We ran B3LYP-D4/C-PCM on the intermediate in the aqueous cleavage of the In-N bond of In(OH)F(H2O)-NHIn(OH)2(H2O) (a cluster model of InN) by H2O2 (keeping its O-O bond) (3 further explicit waters, etchant at 1 mol/L, a path on which the metal first binds the new group; at this point: with the bond whole and a new group other than water on the metal) and found that its In-N bond distance (bond to the leaving group) is 2.220 Å.

When the etch step (*Si)2(*SiCl)SiCl + HCl(g) → (*Si)(*SiCl)SiCl2 + *SiH (HCl breaking the Si-Si back bond; doped with As; As in place of a subsurface Si, two bonds from the site) on Si(100)-(2×1), with one Cl on each dimer atom (1.18 nm² cell) is calculated with r2SCAN+rVV10 (remark: a state is metallic, and so sensitive to the k-mesh; other bonds change too), the barrier ZPE correction (referenced to the adsorbed initial state) is -0.02 eV and the ZPE correction to ETS (referenced to the separated reactants) is -0.01 eV.

When the reaction HCl* → Cl* + H* on Ni(111) is calculated with rev-vdW-DF2 (remark: not checked against measurements), the ΔE of reaction with adsorbates at infinite separation is -1.69 eV.

We ran r2SCAN+rVV10 on one adsorbed Ag atom on an Ru(10-10) substrate (remark: this method missed its lab check on metal adatoms; the slab's magnetism may be an artefact) and found that its Eb of the adatom relative to the free atom (negative = bound) is -3.243 eV.

We ran DFT-r2SCAN on Cr incorporated on the Si sublattice in niobium disilicide (#180) and found that its Cr Bader charge is 0.49 e, its local magnetic moment on Cr is 2.92 μ_B, its relaxation volume is 3.9 Å^3, its minimum Cr-Si distance is 2.55 Å and its minimum Cr-Nb distance is 2.69 Å.

We ran DFT-r2SCAN on a Ga atom (bonded to 4 O; 3.91 Å from the defect) at an O vacancy holding one H (charge -1; as H on metal; the missing O was bonded to 1 In, 2 Ga and 1 Zn; nearest metals Zn at 1.9 Å, Ga at 1.9 Å, In at 2.5 Å, Ga at 2.9 Å and Ga at 3.1 Å) in amorphous InGaZnO4 (remark: not checked against measurements; a learned potential made the glass; it may ionize in a larger cell; metals trap two of the electrons, and in HSE06 such forms are almost never as stable as charge +1; includes a lasting rearrangement of the glass; without the cell's charged background, about 0.2 eV higher per unit of positive charge; with the core hole its sign may differ) and found that its initial-state Ga 1s core-level shift (CLS) from the mean Ga binding energy in the defect-free film is 0.02 eV and its defect-induced initial-state shift in the Ga 1s binding energy of the same atom is 0.16 eV.

We ran ωB97M-V/C-PCM//B3LYP-D4 on the breaking of the Si-O bond in a cluster model of SiO2, Si(OH)F2-OSiH3, on reaction with H3PO4 in the aqueous phase (1 M etchant, 4 more waters treated explicitly, associative channel) (remark: this method missed its lab check; in ωB97M-V/SMD it lies below a neighboring minimum, so is no barrier from that side) and found that its TS2 free energy referenced to the free reactants (H-transfer step, T = 25 °C) is 43.4 kJ/mol.

We ran DFT-HSE06 on N incorporated on the C sublattice neighboring B incorporated on the C sublattice in 3C-carborundum (#216) (3C polytype, charge +1, spin 1/2, about Cs symmetry, nucleus: C with 4 Si at 1.87 to 1.89 Å, 3.1 Å from the atom with the most spin, mean of 2 alike) and found that its ¹³C hyperfine A-tensor eigenvalue closest to zero is -0.16 MHz, its ¹³C hyperfine tensor eigenvalue with the second-largest absolute value is 0.24 MHz, its principal ¹³C hyperfine coupling constant of largest magnitude is 7.27 MHz and its core-polarization contribution to the ¹³C isotropic hyperfine coupling constant is -2.65 MHz.